Calculated properties

Q: What does revPBE+D3(BJ) give for a 2D slab of GaS (+1.6% uniaxial strain in its plane, at right angles to a shortest lattice vector, other dimensions held)?
A: The lowest optical phonon at the zone centre (negative if imaginary) is 66.21 cm⁻¹.

Q: What does PET-OMat-S (machine-learned potential) give for NiCoRuHf (No. 216)?
A: The lowest optical phonon at the zone centre (negative if imaginary) is 145.5 cm⁻¹.

Q: What does rev-vdW-DF2 give for Ge2Ga2O5 (P-3m1)?
A: The lowest optical phonon at the zone centre (negative if imaginary) is -157.8 cm⁻¹.

Task: estimate the PBEsol result for double perovskite NbScBa2O6 (No. 225).
Answer: lowest optical phonon at the zone centre (negative if imaginary) 85.49 cm⁻¹, mean electronic relative permittivity 5.253, long-wavelength refractive index (mean over directions) 2.292 and birefringence (extraordinary less ordinary index) 0.000

Q: What does PET-MAD-S 1.6 (machine-learned potential) give for Zr2N2O (No. 139) (at 3 GPa)?
A: The lowest optical phonon at the zone centre (negative if imaginary) is 143.5 cm⁻¹.

Task: estimate the r²SCAN result for ZrSiO4 (F-43m) (-1.5% biaxial strain in the (110) plane).
Answer: lowest optical phonon at the zone centre (negative if imaginary) -60.60 cm⁻¹

Q: What does SevenNet-l3i5 (machine-learned potential) give for CuBiCl4 (Cmmm)?
A: The lowest optical phonon at the zone centre (negative if imaginary) is -71.57 cm⁻¹.

Task: estimate the MACE-MPA-0 (machine-learned potential) result for WHfCAl (No. 160).
Answer: lowest optical phonon at the zone centre (negative if imaginary) 110.6 cm⁻¹

Q: What does LDA give for ScTaO4 (P-4m2)?
A: The lowest optical phonon at the zone centre (negative if imaginary) is -113.7 cm⁻¹, the mean electronic relative permittivity is 6.177, the long-wavelength refractive index (mean over directions) is 2.485 and the birefringence (extraordinary less ordinary index) is -0.273.

Task: estimate the MEAM (force field) result for rock-salt TiN (No. 225) (+1.5% uniaxial strain along [111], other dimensions held).
Answer: lowest optical phonon at the zone centre (negative if imaginary) 532.0 cm⁻¹

Task: estimate the PBEsol result for Y2InN3 (P-3m1) (on the lattice of Sc2InN3).
Answer: lowest optical phonon at the zone centre (negative if imaginary) 139.8 cm⁻¹, mean electronic relative permittivity 9.261 and long-wavelength refractive index (mean over directions) 3.043

Task: estimate the PET-OMat-S (machine-learned potential) result for Ni2Ru2GeSi (No. 187).
Answer: lowest optical phonon at the zone centre (negative if imaginary) -36.45 cm⁻¹

Q: What does r2SCAN+D3(BJ)-ATM give for GaAl5P6 (No. 157) (-0.8% biaxial strain in the (0001) plane)?
A: The lowest optical phonon at the zone centre (negative if imaginary) is 101.9 cm⁻¹.

Task: estimate the r²SCAN result for SnPb (No. 166).
Answer: lowest optical phonon at the zone centre (negative if imaginary) 25.77 cm⁻¹

Q: What does SevenNet-0 (machine-learned potential) give for W8Ni3Co (No. 221)?
A: The lowest optical phonon at the zone centre (negative if imaginary) is -60.71 cm⁻¹.

Task: estimate the GFN1-xTB (tight binding) result for B2NP (No. 8).
Answer: lowest optical phonon at the zone centre (negative if imaginary) 260.8 cm⁻¹

Q: What does PBE give for Zn2Cd4S5Te (No. 156) (at 2 GPa)?
A: The lowest optical phonon at the zone centre (negative if imaginary) is 23.38 cm⁻¹.

Task: estimate the WC result for In2CaC2 (No. 10).
Answer: lowest optical phonon at the zone centre (negative if imaginary) -157.7 cm⁻¹

Q: What does PBEsol give for ZB InP (+2% biaxial strain in the (001) plane, other dimensions held)?
A: The lowest optical phonon at the zone centre (negative if imaginary) is 282.1 cm⁻¹.

Q: What does PBEsol give for Zr3N (R-3c) (-2.25% biaxial strain in the (0001) plane)?
A: The lowest optical phonon at the zone centre (negative if imaginary) is 106.3 cm⁻¹.

Q: What does r²SCAN give for Ru4GeSi3 (No. 146) (+2% biaxial strain in the (0001) plane)?
A: The lowest optical phonon at the zone centre (negative if imaginary) is 146.3 cm⁻¹.

Q: What does SevenNet-0 (machine-learned potential) give for Nb3TiO8 (C222) (remark: doubtful: it relaxed to a cell whose proportions differ from the given one's by over 8%)?
A: The lowest optical phonon at the zone centre (negative if imaginary) is -105.7 cm⁻¹.

Task: estimate the PBE result for L10 CuNi (+1.5% biaxial strain in the (100) plane).
Answer: lowest optical phonon at the zone centre (negative if imaginary) 178.6 cm⁻¹

Task: estimate the PET-MAD-S 1.6 (machine-learned potential) result for Ca2Sc2CAs2 (P-6m2).
Answer: lowest optical phonon at the zone centre (negative if imaginary) 71.44 cm⁻¹

Task: estimate the PET-MAD-S 1.6+D3(BJ) (machine-learned potential) result for PbCaF4 (No. 129).
Answer: lowest optical phonon at the zone centre (negative if imaginary) -95.77 cm⁻¹

Task: estimate the PBE result for Cd2AsCl (No. 156).
Answer: lowest optical phonon at the zone centre (negative if imaginary) 28.98 cm⁻¹

Q: What does PET-OMat-S (machine-learned potential) give for Pb2SeTe (R-3m) (+0.5% biaxial strain in the (0001) plane)?
A: The lowest optical phonon at the zone centre (negative if imaginary) is 13.44 cm⁻¹.

Task: estimate the r²SCAN result for MoSiC2 (No. 156) (-1.5% uniaxial strain along [0001]).
Answer: lowest optical phonon at the zone centre (negative if imaginary) 166.2 cm⁻¹

Q: What does r²SCAN give for CeB6 (Pm-3m)?
A: The lowest optical phonon at the zone centre (negative if imaginary) is 180.7 cm⁻¹.

Task: estimate the PBE result for a 2D slab of NbS2 (+6% biaxial strain in its plane).
Answer: lowest optical phonon at the zone centre (negative if imaginary) 156.8 cm⁻¹

Q: What does SevenNet-0 (machine-learned potential) give for W2Ta (No. 69) (+0.75% biaxial strain in the (001) plane)?
A: The lowest optical phonon at the zone centre (negative if imaginary) is 62.43 cm⁻¹.

Q: What does PET-OMAD-S (machine-learned potential) give for WSe3 (No. 130) (remark: doubtful: it relaxed to a cell whose proportions differ from the given one's by over 8%)?
A: The lowest optical phonon at the zone centre (negative if imaginary) is -29.01 cm⁻¹.